DFT results

triclinic Lu2ZrO5 (P1) by r²SCAN → net magnetic moment 0.00 μB/atom
monoclinic Ag2CdGeTe3Se (Cm), lithium in an interstitial position by the study of a defect (r2SCAN+rVV10, against HSE06's band edges) → defect's formation energy in mid-gap, under the growth that favours it 0.69 eV, interstitial's formation energy in mid-gap, from its element -1.36 eV
anti-Th3P4-type La4Sb3 by r2SCANh → net magnetic moment 0.00 μB/atom
monoclinic Na2GeS3 (P2_1/c), (100)-oriented surface by r2SCAN+rVV10 → surface energy 0.28 J/m2
rhombohedral Rh4GaGe3 (R3) by r²SCAN → density 10.15 g/cm³, energy above competing phases 57 meV/atom, cohesive energy 5.07 eV/atom, states at Fermi level 0.61 per eV per atom
triclinic Sr16Ni15IrO48 (P-1) by r2SCAN+U → bulk modulus 102 GPa
cubic Bi3ScO6 (Ia-3) by r²SCAN → volume 15.8 Å³/atom
PbGe3Se4 (Pmn21) by r2SCAN+rVV10 → density 6.16 g/cm³, cohesive energy 3.58 eV/atom
NdScSb (I4/mmm) by r2SCAN+rVV10 (remark: 4f moments left out) → largest atomic moment 0.52 μB, magnetisation 0.00 T, size of the spin polarisation at Fermi level 0.00 %, lead of parallel spins over the best other order -10 meV per magnetic atom
GeSi7 (P-43m) by evGW0 from r2SCAN → least direct gap by evGW0 1.17 eV
Mg2SnGeP4 (I-4) by HSE06 → calculated least direct gap 2.27 eV, density 3.22 g/cm³, energy above competing phases 6 meV/atom
Ba2In2O5 (Ima2) by G0W0@r2SCAN (with r2SCAN's spin-orbit coupling added) → calculated least direct gap by G0W0 with spin-orbit coupling 2.57 eV, calculated excess of the least direct gap over the band gap by G0W0 with spin-orbit coupling 0.00 eV